| crystal | space group | system | method | remark | result |
|---|---|---|---|---|---|
| tetragonal ordered ScIn0.75Al0.25 | P4/mmm, tetragonal | - | r2SCAN | - | shear elastic modulus 44 GPa; Young's modulus E 111 GPa |
| ScHf5N3 | C2/m | - | r2SCAN | 50% if the elements aren't told apart | percentage of total facet area from the dominant form in the equilibrium morphology 23 % |
| HgInAsSe | R3m | - | HSE06 | - | calculated energy band gap 0.2 eV |
| IrZn3 | Pm-3m | (221) surface | r2SCAN | - | surface energy σ 1.2 J m-2 |
| triclinic La3VSi6O18 | P1, triclinic | - | r2SCAN | - | calculated energy band gap 1.2 eV |
| MgZnSnO4 | Imma | ion: H, by: interstitial, directions: 1 | a search for hops corrected in HSE06 (with a learned potential, which alone relaxed some or all structures) | - | HSE06 migration barrier of interstitial H along the lowest-energy path 0.25 eV |
| cubic Sr16Al24SbO48Se3 | F-43m, cubic | - | r2SCAN | the magnetic order is undecided | magnetic moment 0.0 μ_B/atom |
| Na3CoO3 | P-1 | - | r2SCAN+U | - | ΔHf -1.5 eV atom⁻¹ |
| Ba2Hf7O16 | R-3 | neutral O vacancy, O-rich | r2SCAN | - | E_f 6.6 eV |
| monoclinic zirconium titanium oxide ZrTi2O6 | C2/m, monoclinic | (10-1) surface | r2SCAN | - | surface energy σ 0.9 J m-2 |
| orthorhombic thulium orthochromite (TmCrO3) | Pnma, orthorhombic | (121) surface | HSE06, as a correction to r2SCAN+U+rVV10 | about 0.3 eV less on a face of like energy; 4f levels left out | ionization potential from the HSE06 hybrid functional 6.90 eV; HSE06 electron affinity 2.44 eV |
| tetragonal barium yttrium zinc oxide Ba5Y8Zn4O21 | I4/m, tetragonal | - | r2SCAN | - | shear elastic modulus 61 GPa; Young's modulus E 159 GPa |
| GaSnO3 | P-31m | - | r2SCAN | - | ΔHf -1.7 eV atom⁻¹ |
| rhombohedral ordered Hg0.2Cd0.8S | R3m, rhombohedral | - | the study of doping limits (r2SCAN, against HSE06's band edges) | - | CBM energy minus n-type Fermi-level pinning energy -0.48 eV; VBM-referenced Fermi energy at the hole-doping limit 0.22 eV |
| monoclinic scandium vanadium mercury germanide Sc4V23HgGe24 | C2, monoclinic | - | r2SCAN | - | incompressibility 137 GPa |
| trigonal Mg-Rh-Bi compound MgRhBi2 | P-3m1, trigonal | - | r2SCAN | - | mean formation energy of a set of vacancies 1.19 eV |
| rhombohedral ScGeTe3 | R-3, rhombohedral | - | r2SCANh | - | ΔHf -0.8 eV atom⁻¹ |
| tetragonal lanthanum nickel silicide LaNiSi3 | I4mm, tetragonal | - | r2SCAN | - | Wulff-averaged surface energy 1.18 J m-2; percentage of total facet area from the dominant form in the equilibrium morphology 42 %; flatness of the equilibrium crystal habit 1; particle elongation (Gibbs–Wulff construction) 1.16; sphericity (Wulff construction) 0.95; E_form (5 nm NP) -0.509 eV atom⁻¹ |
| Zr3CuO | Cmcm | (130) surface | r2SCAN | - | surface energy σ 1.7 J m-2 |
| rhombohedral ordered Sr0.2Ca0.8O | R-3m, rhombohedral | (10-110) surface, on: cation | r2SCAN | with the H2O and NH3 split | cation-site adsorption energy of H2O relative to that of NH3 -0.93 eV |
| orthorhombic silver thioarsenate (Ag3AsS4) | Pmn21, orthorhombic | Zn_{i} | r2SCAN, against HSE06's band edges | - | position of the defect's donor level below E_CBM 0.75 eV; deepest defect level measured from the nearest band edge 0.75 eV |
| hexagonal titanium chromium arsenide TiCrAs | P-62m, hexagonal | (11-21) surface | r2SCAN | - | surface energy σ 1.4 J m-2 |
| MAX-phase V2GaC | - | (0001) surface | r2SCAN | - | surface energy σ 2.5 J m-2 |
| B3 zinc oxide | - | - | r2SCAN | - | particle elongation (Gibbs–Wulff construction) 1; flatness of the equilibrium crystal habit 1; Wulff-averaged surface energy 1.144 J m-2; E_form (5 nm NP) -1.512 eV atom⁻¹; sphericity (Wulff construction) 0.90 |